cubic LiZrNiIn (space group F4̄3m), neutral Ni vacancy (V_Ni), 32-atom cell | sX-LDA | theoretical highest occupied to lowest unoccupied eigenvalue gap: 0.000 eV
Sc4ZrAg (space group P4/mmm) | optB86b-vdW | density of states within about 0.2 eV of the Fermi energy: 1.567 states/eV per atom
tetragonal RhNiCu₄ (space group P4/mmm), (110) surface, 3.6 Å film | r2SCAN (remark: doubtful) | density of states within about 0.2 eV of the Fermi energy: 0.697 states/eV per atom
monoclinic PbSnSSe (space group P2₁/m) | PBEsol | ΔE_f: -0.5 eV/atom
AuAg₆Zn₂, (110)-oriented slab, about 11 Å thick (on the ordered crystal's own axes), with Cu for the outermost Ag | PBEsol | mean NN distance: 2.601 Å | distance between the outermost atomic planes: 9.955 Å | first-neighbor distance from a substitutional site to the film's host atoms: 2.448 Å
rhombohedral NaSrPb₃B₃N₆ (space group R3̄m) | PBEsol | ΔE_f: -0.3 eV/atom
rhombohedral MgSnSi₂O₆ (space group R3) | r²SCAN+rVV10 (remark: doubtful: it includes the strain energy of another functional's geometry) | ΔE_f: -2.6 eV/atom
MnS2O6F2 (space group P-3), sheet, 3 layers | HSE06+D3(BJ) | ionisation energy: 7.9 eV
LaTl5S4 (space group P-1), neutral O interstitial, 30-atom cell | HSE06 | theoretical largest energy gap near the Fermi level: 1.625 eV | theoretical highest occupied to lowest unoccupied eigenvalue gap: 1.625 eV
rhombohedral Sc₄AuZnGa₂ (space group R3̄m), substitutional Cu impurity at the Zn site (Cu_Zn), 1 in 4 | PET-OMat-S (machine-learned potential) | ΔE_sub: 0.2 eV
monoclinic Zr₂Ta₂WC₅ (space group Cm), substitutional Ti impurity at the Zr site (Ti_Zr) (site 2 of 2), 1 in 6 | SevenNet-0 (machine-learned potential) | ΔE_sub: 0.0 eV
Rh4NiZn (space group C2/m), (010) surface, 11.8 Å film | LDA (remark: doubtful: it includes the strain energy of another functional's geometry) | surface energy σ: 3.1 J m-2
orthorhombic RuIr (space group Pmma), (001) surface, 4.7 Å film | MACE-MPA-0 (machine-learned potential) | surface energy σ: 2.6 J m-2
triclinic PtSi₄P₄ (space group P1), substitutional Ge impurity at the Si site (Ge_Si) (site 4 of 4), 1 in 16 | HSE06 (remark: doubtful: the cell isn't fully relaxed) | theoretical largest energy gap near the Fermi level: 0.389 eV | theoretical highest occupied to lowest unoccupied eigenvalue gap: 0.389 eV
monoclinic W₂Mo₂Se₅Te₃ (space group Pm) | HSE06 | theoretical largest energy gap near the Fermi level: 1.248 eV | theoretical highest occupied to lowest unoccupied eigenvalue gap: 1.248 eV
trigonal InAl₄BAs₆ (space group P3m1), substitutional Sn impurity at the In site (Sn_In), 1 in 4 | PBEsol (remark: doubtful: it includes the strain energy of another functional's geometry) | ΔE_sub: 0.8 eV
trigonal KIrS₂ (space group P3̄m1), (112̄0) surface, 11.0 Å film | HSE06 | electron affinity (EA): 2.5 eV
monoclinic SrHf₂₉Si₁₈ (space group Cm) | HSE06 | density of states within about 0.4 eV of the Fermi energy: 0.368 states/eV per atom
Rh7Ga (space group Fm-3m), Sn substituting for Ga, 1 in 4 | SOGGA11 | ΔE_sub: 0.1 eV
hexagonal Mg₂IrAl₃ (space group P6₃/mmc), (101̄0) surface, 9.1 Å film | MACE-MPA-0 (machine-learned potential) | surface energy σ: 1.0 J m-2
rhombohedral LaAgSeTe (space group R3̄m), (112̄0) surface, 9.5 Å film | HISS | theoretical band gap: 2.6 eV
tetragonal MnFe₂Pt (space group I4/mmm), (100) surface, 3.6 Å film | HSE06 (remark: not the ground state; doubtful: it includes the strain energy of another functional's geometry) | surface energy σ: 1.5 J m-2
tetragonal CaMg₂Cu₄ (space group I4/mcm), (101) surface, 11.1 Å film | EV93 | work function Φ: 3.2 eV
cubic Cs₂RbFeF₆ (space group Fm3̄m), (110) surface, 6.5 Å film | PBEsol+SOC (remark: doubtful: it includes the strain energy of another functional's geometry) | surface energy σ: 0.3 J m-2